{"compound": "Heusler Co2FeGe", "space_group": "Fm-3m", "system": "under biaxial strain of +2% in the (001) plane", "method": "DFT-PBEsol", "V/N [Å³ per atom]": 11.4}
{"compound": "Al2Ga4N5P", "space_group": "Cm", "system": "external pressure of 6 GPa", "method": "mTASK", "calculated electronic band gap [eV]": 1.08}
{"compound": "C14H24N2NiO15P4", "space_group": "C2/c", "system": "external pressure of 1 GPa", "method": "DFT (LDA)", "magnetization M [μB/atom]": 0.03}
{"compound": "Pb2CdS2Se", "space_group": "Imm2", "method": "MACE-MPA-0 (machine-learned potential)", "remark": "without LO-TO splitting", "maximum zone-center phonon frequency (no LO-TO splitting) [cm-1]": 211}